Computed values

Q: What does r2SCAN give for AlV2ScO6 (R3, No. 146)?
A: The spin polarization near the Fermi level is 100 %.

Q: What does LDA give for a sheet of NiMnS4 (C2/m, No. 12) (2 layers) (remark: doubtful)?
A: The spin polarization near the Fermi level is -11.41 %.

Q: What does PBEsol give for Pt_Fe (next to 4 Fe and 4 Ga) in D03 GaFe3 (1 in 24)?
A: The spin polarization near the Fermi level is -25.16 %, the M_tot per cell is 45.9 Bohr magnetons and the max. atomic spin moment m_s is 2.470 Bohr magnetons.

Q: What does HSE06 give for a (010) slab of Zn8Pt2Mn (Immm, No. 71) (10.5 Å film) (remark: not the ground state; doubtful)?
A: The spin polarization near the Fermi level is 0.59 %.

Q: What does r2SCAN give for Rh3CuCo4Hf8 (I4/mmm, No. 139)?
A: The spin polarization near the Fermi level is 27.47 %, the max. atomic spin moment m_s is 1.541 Bohr magnetons and the energy relative to the composition-weighted average of Hf2CoRh and Hf2CoCu in their P4/mmm forms is -71.86 meV atom⁻¹.

Q: What does r2SCAN give for Ru substituting for V in VRh (P4/mmm) (1 in 16)?
A: The spin polarization near the Fermi level is 3.44 %, the M_tot per cell is 1.348 Bohr magnetons and the max. atomic spin moment m_s is 1.009 Bohr magnetons.

Task: estimate the r2SCAN result for Pd2VTa (P4mm, No. 99).
Answer: spin polarization near the Fermi level 30.58 % and max. atomic spin moment m_s 0.723 Bohr magnetons

Q: What does optB88-vdW give for Co_Pd in PdSrAs (P63/mmc, No. 194) (1 in 8)?
A: The spin polarization near the Fermi level is -15.83 %, the M_tot per cell is 2.554 Bohr magnetons and the max. atomic spin moment m_s is 1.516 Bohr magnetons.

Task: estimate the PBEsol result for a (100) slab of Cr8V (I4/mmm, No. 139) (4.2 Å film) (remark: doubtful).
Answer: spin polarization near the Fermi level 19.88 % and max. atomic spin moment m_s 1.984 Bohr magnetons

Q: What does r2SCAN give for Zr7TiCo2Ag6 (I4mm) (remark: doubtful: the cells may be in different spin or electronic states, so their differences needn't come from the stated change)?
A: The spin polarization near the Fermi level is 3.99 % and the energy relative to the composition-weighted average of Ti4CoAg3 and Zr4CoAg3 in their P4/mmm forms is -0.344 meV atom⁻¹.

Task: estimate the rMS-RPBEl result for Cd_Zn in ZnNiPd2 (P4/mmm, No. 123) (1 in 8).
Answer: spin polarization near the Fermi level -56.72 %, M_tot per cell 6.891 Bohr magnetons and max. atomic spin moment m_s 0.813 Bohr magnetons

Task: estimate the PBEsol result for Sc_Hf (3-fold site) in Hf2Cr2C3 (R3m, No. 160) (25% Sc) (remark: doubtful: the result may have an error that comes from the set-up or the analysis).
Answer: spin polarization near the Fermi level -22.81 % and M_tot per cell 0.691 Bohr magnetons

Q: What does HSE06 give for the (100) surface of CaCo2B2N (I4/mmm) (6.9 Å film) (remark: doubtful)?
A: The spin polarization near the Fermi level is -1.86 %.

Q: What does HSE06 give for a (001) slab of Al8Rh2Fe (Immm, No. 71) (5.3 Å film) (remark: not the ground state; doubtful)?
A: The spin polarization near the Fermi level is -7.29 %.

Task: estimate the HSE06 result for a (110) slab of Ga4Co3Mn (P4/mmm, No. 123) (5.9 Å film) (remark: doubtful).
Answer: spin polarization near the Fermi level 0.96 %

Q: What does WC give for N substituting for O in Ag2NiO2 (R-3m) (7.14% N) (remark: doubtful)?
A: The spin polarization near the Fermi level is 19.15 % and the M_tot per cell is 1.849 Bohr magnetons.

Task: estimate the PBEsol result for a (100) slab of VSiSb (P4/nmm, No. 129) (3.5 Å film).
Answer: spin polarization near the Fermi level 23.51 % and max. atomic spin moment m_s 1.459 Bohr magnetons

Q: What does r2SCAN+rVV10 give for the (001) surface of Mn6Co5Ni (Immm) (6.0 Å film) (remark: doubtful)?
A: The spin polarization near the Fermi level is -20.21 %.

Q: What does PBEsol give for Fe9Y2La (R-3m, No. 166)?
A: The spin polarization near the Fermi level is -21.04 % and the max. atomic spin moment m_s is 2.191 Bohr magnetons.

Q: What does HSE06 give for a (001) film of Al12Cr (about 8 Å thick, with Ga for the outermost Al)?
A: The spin polarization near the Fermi level is 21.03 %.

Task: estimate the PBEsol result for a (010) slab of Zn5Pt6Mn (Cmmm, No. 65) (6.0 Å film) (remark: not the ground state).
Answer: spin polarization near the Fermi level -8.87 % and max. atomic spin moment m_s 3.697 Bohr magnetons

Q: What does HSE06 give for a (110) slab of Al3AgFe2 (P4/mmm, No. 123) (8.1 Å film) (remark: doubtful)?
A: The spin polarization near the Fermi level is 6.26 %.

Task: estimate the PBEsol result for Mn_Al in B8 AlAs (1 in 18).
Answer: spin polarization near the Fermi level 5.73 %, M_tot per cell 3.252 Bohr magnetons and max. atomic spin moment m_s 3.223 Bohr magnetons

Q: What does r2SCAN give for a (001) slab of Au2Ho (I4/mmm, No. 139) (4.5 Å film)?
A: The spin polarization near the Fermi level is -72.92 % and the max. atomic spin moment m_s is 3.688 Bohr magnetons.